formula, case, theory, remark, result
"reaction in which HF2⁻, accompanied by NH4⁺, splits the Si–N bond of the silicon nitride model fragment Si(NHSiH3)2(NH2)-NH2 in an aqueous medium", "3 extra explicit H2O, [preassociated etchant] = 1 M, associative mechanism", LC-ωPBE-D3(BJ)/SMD//B3LYP-D4, this method missed its lab check; ωB97M-V's Si-N barriers are far below those from measured etch rates, "ΔG‡(25 °C, largest rise from reactants or any earlier minimum, incl. off-path) 29.9 kJ mol⁻¹; log₁₀(k_TST/s⁻¹) per bond (25 °C, [preassociated etchant] = 1 M) 7.6"
HF2⁻ etching of the Si-H bond of the SiH2(CH3)-H cluster (model for H-rich SiC or SiCO) in water, "explicit solvation by 3 further H2O, 1 mol dm⁻³ etchant, by an associative mechanism", PBE0-D3(BJ)/SMD//B3LYP-D4, this method missed its lab check, activation free energy at 25 °C (largest rise from the reactants or any earlier minimum) 83.7 kJ mol⁻¹; log10 of the pseudo-first-order Eyring rate constant per bond in s⁻¹ at 25 °C and 1 mol/L etchant -1.9
"aqueous Si–O bond cleavage by H2O, assisted by NH3, in the low-k organosilicate model cluster Si(CH3)2(OH)-OSiH3", "explicit solvation by 3 further H2O, 1 mol dm⁻³ etchant, by an associative mechanism", ωB97M-V/C-PCM//B3LYP-D4, this method missed its lab check, activation free energy at 25 °C (largest rise from the reactants or any earlier minimum) 85.8 kJ mol⁻¹; log10 of the pseudo-first-order Eyring rate constant per bond in s⁻¹ at 25 °C and 1 mol/L etchant -2.2
"aqueous HF cleavage of the B-N bond of the B(NH2)2-NHB(NH2)2 cluster, a model of boron nitride", "explicit solvation by 3 further H2O, 1 mol dm⁻³ etchant, by an associative mechanism", ωB97M-V/SMD//B3LYP-D4, "this method missed its lab check; probably overstates the barrier, as another protonated group would leave first", activation free energy at 25 °C (largest rise from the reactants or any earlier minimum) 41.1 kJ mol⁻¹; log10 of the pseudo-first-order Eyring rate constant per bond in s⁻¹ at 25 °C and 1 mol/L etchant 5.6
the aqueous cleavage of the Si-F bond of Si(OH)3-F by acid hydrolysis with H3O⁺, "4 further explicit waters, etchant at 1 mol/L, associative path", r2SCAN-D4/SMD//B3LYP-D4, "this method missed its lab check; probably too high, as the hydronium must stay beside the bond", activation free energy at 25 °C (largest rise from the reactants or any earlier minimum) 79.3 kJ mol⁻¹; log10 of the pseudo-first-order Eyring rate constant per bond in s⁻¹ at 25 °C and 1 mol/L etchant -1.1
HF attack on a SiH2(GeH3)-GeH3 cluster representing SiGe with Si–Ge bond rupture in aqueous medium, "explicit solvation by 6 further H2O, 1 mol dm⁻³ etchant, by an associative mechanism", ωB97M-V/C-PCM//B3LYP-D4, "this method missed its lab check; rough, as its top isn't a saddle; ωB97M-V's barriers for Ge and SiGe are far above those from measured etch rates", activation free energy at 25 °C (largest rise from the reactants or any earlier minimum) 103.1 kJ mol⁻¹; log10 of the pseudo-first-order Eyring rate constant per bond in s⁻¹ at 25 °C and 1 mol/L etchant -5.3
the aqueous cleavage of the Si-N bond of SiF3-NHSiH3 (a cluster model of silicon nitride) by acid hydrolysis with H3O⁺, "4 further explicit waters, etchant at 1 mol/L, associative path", LC-ωPBE-D3(BJ)/SMD//B3LYP-D4, "this method missed its lab check; probably too high, as the hydronium must stay beside the bond; ωB97M-V's Si-N barriers are far below those from measured etch rates", activation free energy at 25 °C (largest rise from the reactants or any earlier minimum) 39.3 kJ mol⁻¹; log10 of the pseudo-first-order Eyring rate constant per bond in s⁻¹ at 25 °C and 1 mol/L etchant 5.9
the aqueous cleavage of the Al-O bond of Al(OH)F(H2O)-OAl(OH)2(H2O) (a cluster model of Al2O3) by H2O2 (keeping its O-O bond), "3 further explicit waters, etchant at 1 mol/L, a path on which the metal first binds the new group", PBE0-D3(BJ)/SMD//B3LYP-D4, "this method missed its lab check; the metal has fewer neighbors than in many solids, so may react far more easily than its film; the metal may hold too few waters; ωB97M-V's barriers on metals are below measured ones; forms with a further bridge, which can be much lower, were left out", activation free energy at 25 °C (largest rise from the reactants or any earlier minimum) 45.0 kJ mol⁻¹; log10 of the pseudo-first-order Eyring rate constant per bond in s⁻¹ at 25 °C and 1 mol/L etchant 4.9
aqueous-phase Ge-O bond scission by H3PO4 in the SiGe oxide model cluster Ge(OH)2F-OSiH3, "3 additional explicit H₂O, etchant at 1 mol L⁻¹, alternative pathway (associative) rather than the lowest found", LC-ωPBE-D3(BJ)/SMD//B3LYP-D4, this method missed its lab check, activation free energy at 25 °C (largest rise from the reactants or any earlier minimum) 58.1 kJ mol⁻¹
F⁻ attack on a Si(GeH3)(SiH3)(OH)-GeH3 cluster representing SiGe with Si–Ge bond rupture in aqueous medium, "explicit solvation by 3 further H2O, 1 mol dm⁻³ etchant, by an associative mechanism", r2SCAN-D4/SMD//B3LYP-D4, this method missed its lab check; ωB97M-V's barriers for Ge and SiGe are far above those from measured etch rates, activation free energy at 25 °C (largest rise from the reactants or any earlier minimum) 41.8 kJ mol⁻¹; log10 of the pseudo-first-order Eyring rate constant per bond in s⁻¹ at 25 °C and 1 mol/L etchant 5.5
the aqueous cleavage of the Si-O bond of Si(CH3)F2-OSiH3 (a cluster model of a low-k organosilicate) by acid hydrolysis with H3O⁺, "3 further explicit waters, etchant at 1 mol/L, a second alternative to the lowest path found, associative path", r2SCAN-D4/SMD//B3LYP-D4, "this method missed its lab check; probably too high, as the hydronium must stay beside the bond", activation free energy at 25 °C (largest rise from the reactants or any earlier minimum) 90.0 kJ mol⁻¹
"oxidation in aqueous solution of the Si-Si bond in SiHF-Si on an edge of a ten-silicon-atom cage capped with H, mimicking a (100) face, by CH3C(O)OOH together with HF", "extra explicit H2O: 3, etchant: 1 M and preassociated, oxidation: multistep", ωB97M-V/SMD//B3LYP-D4, this method missed its lab check, "activation free energy at 25 °C (largest rise from the reactants or any earlier minimum) 71.7 kJ mol⁻¹; log₁₀(k_TST/s⁻¹) per bond (25 °C, [preassociated etchant] = 1 M) 0.2"
Hf–O bond cleavage in Hf(OH)F2-OHf(OH)3 (a cluster model of HfO2) by H2O2 in aqueous solution with the reagent's O–O bond left intact, "extra explicit waters: 3, etchant: 1 M, path: new group binds to the metal first", r2SCAN-D4/SMD//B3LYP-D4, "this method missed its lab check; the metal has fewer neighbors than in many solids, so may react far more easily than its film; the metal may hold too few waters; ωB97M-V's barriers on metals are below measured ones; forms with a further bridge, which can be much lower, were left out", activation free energy at 25 °C (largest rise from the reactants or any earlier minimum) 62.6 kJ mol⁻¹; log10 of the pseudo-first-order Eyring rate constant per bond in s⁻¹ at 25 °C and 1 mol/L etchant 1.8
"Si(OH)3–Ge(GeH3)3 + H2O (aqueous Si–Ge cleavage, SiGe cluster model)", "microsolvated by 3 additional waters, in pure water, associative channel", PBE0-D3(BJ)/SMD//B3LYP-D4, this method missed its lab check; ωB97M-V's barriers for Ge and SiGe are far above those from measured etch rates, activation free energy at 25 °C (largest rise from the reactants or any earlier minimum) 63.5 kJ mol⁻¹; log10 of the per-bond transition state theory rate in s⁻¹ at 25 °C in pure H2O 1.7
"reaction in which OH⁻, accompanied by N(CH3)4⁺, splits the Si–N bond of the silicon nitride model fragment Si(NHSiH3)(NH2)2-NH2 in an aqueous medium", "3 extra explicit H2O, [preassociated etchant] = 1 M, associative mechanism", LC-ωPBE-D3(BJ)/SMD//B3LYP-D4, this method missed its lab check; ωB97M-V's Si-N barriers are far below those from measured etch rates, "activation free energy at 25 °C (largest rise from the reactants or any earlier minimum) 69.3 kJ mol⁻¹; log₁₀(k_TST/s⁻¹) per bond (25 °C, [preassociated etchant] = 1 M) 0.6"
the aqueous oxidation of the Si-Sb bond of SiH2(OH)-SbH2 (a cluster model of antimony-doped silicon) by H2O2 with HF, "3 further explicit waters, etchant at 1 mol/L, its parts already together, one-step oxidation", LC-ωPBE-D3(BJ)/SMD//B3LYP-D4, this method missed its lab check, "activation free energy at 25 °C (largest rise from the reactants or any earlier minimum) 103.3 kJ mol⁻¹; log₁₀(k_TST/s⁻¹) per bond (25 °C, [preassociated etchant] = 1 M) -5.3"